Calculated properties

- NbRuRhZn (F-43m): DFT (r2SCAN) C11 343 GPa, C12 181 GPa, C44 115 GPa
- Br6 Na1 Rb2 Rh1 (P-3m1): r²SCAN+rVV10 CBM effective mass 1.10 m_e
- GdSbI6 (C2): r²SCAN+rVV10 DOS effective mass md* of the conduction band 25 m_e, 300 K effective density of conduction-band states NC 3.1e+21 cm^-3, gap to the next-higher conduction band in the same spin channel 0.00 eV, E_CBM(opposite spin) − E_CBM 0.32 eV, mh* 1.3 m_e, hole mass mh along the layers 1.2 m_e
- Sr4SeS3 (C2/m): r²SCAN+rVV10 shifted to the HSE06 gap energy at which direct absorption first reaches 1 per micrometre 3.78 eV, calculated absorption onset relative to the band gap 0.51 eV, energy at which direct absorption first reaches 10 per micrometre 3.98 eV, α at 589 nm (direct transitions only) 0.00 per μm, ideal solar cell efficiency for a 0.5 μm thick absorber with direct absorption only 0.4 %
- Ag7 Ba3 Mg2 (R-3m): DFT (r2SCAN) mean atomic volume 25.0 Å3/atom
- Bi4 Pd8 Se1 (Pmm2): DFT (r2SCAN) Drude plasma energy ħΩ_p 3.15 eV, root-mean-square Fermi velocity 3.33 ×10⁵ m/s, ρ·λ 18.6 ×10⁻¹⁶ Ω m², lowest plasma frequency ωp 1.78 eV, plasma frequency along the direction where it is highest 3.66 eV, product of bulk resistivity and mean free path (ρ0λ) along the optimal axis 13.3 ×10⁻¹⁶ Ω m²
- C17H18N2O (P-1): r²SCAN+rVV10 shifted to the HSE06 gap zero-frequency electronic refractive index 1.82, ion-clamped dielectric constant 3.30, real part of the complex refractive index at 589 nm 1.89, long-wavelength refractive-index anisotropy 0.234, refractive-index anisotropy at 589 nm 0.288, Abbe number (νd) 15
- C8H7CuO2S (Pc): r²SCAN+rVV10 number of 3d electrons per copper atom in filled states 9.8, centroid of the occupied Cu 3d PDOS (E_VBM = 0) -2.55 eV, number of 1s electrons per hydrogen atom in filled states 0.6, centroid of the occupied H 1s PDOS (E_VBM = 0) -6.83 eV, number of 2p electrons per carbon atom in filled states 2.6, centroid of the occupied C 2p PDOS (E_VBM = 0) -6.26 eV
- Hg4 S6 Si1 (Cc): r²SCAN shifted to the HSE06 gap refractive index n at 33° from [100] (λ = 589 nm) 2.84, refractive index for 589 nm light polarised parallel to the b-axis 2.87, principal refractive index at 589 nm (axis inclined 53° to c) 2.94
- Rh5 Ru3 (Pmm2): DFT (r2SCAN) CIELAB lightness L* 89, color coordinate a* 0.00, b* (CIELAB color) 0.00, C* (CIELAB color) 0.00
- Bi2 S1 Sr4 (Cmce): hybrid DFT (HSE06) calculated bandgap 1.04 eV
- La1 S4 Sr2 Y1 (P2/m): r²SCAN+rVV10 position of the reflectivity dip 470 nm, reflectance at the dip minimum 6 %
- La3 Sc2 (R-3m): DFT (r2SCAN) mean atomic volume 31.9 Å3/atom
- Mg2 O11 P3 V1 (P21/c): hybrid DFT (HSE06) max. abs. magnetic moment per V atom (within atomic spheres) 1.53 μ_B
- Cl6 Pb1 Tc1 (C2/m): r²SCAN+rVV10 ⟨q_Bader⟩(Pb) 1.38 e, ⟨q_Bader⟩(Tc) 1.71 e, ⟨q_Bader⟩(Cl) -0.52 e
- Ag2Mn2Fe(PO4)3 (C2): r²SCAN+U NV (300 K) 3.3e+20 cm^-3, energy separation to the next valence band of the same spin 0.00 eV, magnitude of the VBM offset between spin channels 0.31 eV
- Eu1 P1 Rb1 S4 (P21/m): r²SCAN+rVV10 shifted to the HSE06 gap calculated absorption onset relative to the band gap 0.19 eV, energy at which direct absorption first reaches 10 per micrometre 2.86 eV, α at 589 nm (direct transitions only) 0.00 per μm, ideal solar cell efficiency for a 0.5 μm thick absorber with direct absorption only 14.8 %
- Cu2 Ga1 Zn1 (Pmmn): DFT (r2SCAN) mean atomic volume 12.8 Å3/atom
- Ag2 Ge1 Hg1 S1 Te3 (Cm): r²SCAN+rVV10 CBM effective mass 0.14 m_e
- Ba2 Mg1 Pd4 Sn3 (P-4m2): DFT (r2SCAN) calculated bandgap 0.00 eV
- Ca1 Ge1 (Cmcm): DFT (r2SCAN) heat of formation -0.76 eV atom⁻¹
- C2H4F7OSb (P21/c): r²SCAN+rVV10 shortest H–C bond length 1.08 Å, shortest C–O bond length 1.23 Å, shortest C–F bond length 1.28 Å, shortest Sb–F bond length 1.88 Å
- C13H15Cl2NO2 (P-1): r²SCAN+rVV10 crystal density 1.46 g/cc
- Ga4 In1 Pd1 (I4/mcm): DFT (r2SCAN) unscreened Drude plasma frequency ħω_p 4.89 eV, smallest eigenvalue of the unscreened plasma frequency tensor 4.10 eV, lowest plasmon energy 13.83 eV, −Re(ε)/Im(ε) at a wavelength of 633 nm 0.52, solar energy absorption of an opaque layer 27 %, light transmittance τv of a 10 nm layer 12 %
- Cl1 Lu1 Se1 (Pmmn): r²SCAN+rVV10 energy above the convex hull 7 meV per atom, cohesion energy 5.19 eV atom⁻¹, crystal density 5.94 g/cc
- Ti2IrPd5 (Pbam): DFT (r2SCAN) orbital-resolved DOS at EF for Ti 3d (eV⁻¹ per Ti atom) 0.27, orbital-resolved DOS at EF for Ir 5d (eV⁻¹ per Ir atom) 0.76, orbital-resolved DOS at EF for Pd 4d (eV⁻¹ per Pd atom) 0.35
- Eu1 F6 Rh1 (P-1): DFT (r2SCAN) shortest Rh–F bond length 1.96 Å, shortest Eu–F bond length 2.26 Å
- Cu7 Ge1 Zn4 (P-1): DFT (r2SCAN) number of 3d electrons per copper atom in filled states 9.8, occupied Cu 3d band center relative to the Fermi level -3.45 eV, number of 3d electrons per zinc atom in filled states 10, occupied Zn 3d band center relative to the Fermi level -7.90 eV, number of 4s electrons per germanium atom in filled states 1.6, occupied Ge 4s band center relative to the Fermi level -9.24 eV
- Ca3 N6 Ta1 Zr2 (C2/m): DFT (r2SCAN) mean atomic volume 12.8 Å3/atom
- Cl3 Ga1 Rb1 (P21/c): r²SCAN+rVV10 energy above the convex hull 12 meV per atom, cohesion energy 3.32 eV atom⁻¹, crystal density 2.82 g/cc
- Ag1 Cu2 F8 Sr1 (I-4): hybrid DFT (HSE06) max. abs. magnetic moment per Cu atom (within atomic spheres) 0.79 μ_B, max. abs. magnetic moment per Ag atom (within atomic spheres) 0.62 μ_B
- Fr2 O2 (Immm): r²SCAN+rVV10 shifted to the HSE06 gap calculated absorption onset relative to the band gap 0.84 eV, energy at which direct absorption first reaches 10 per micrometre 4.49 eV, α at 589 nm (direct transitions only) 0.00 per μm, ideal solar cell efficiency for a 0.5 μm thick absorber with direct absorption only 4.2 %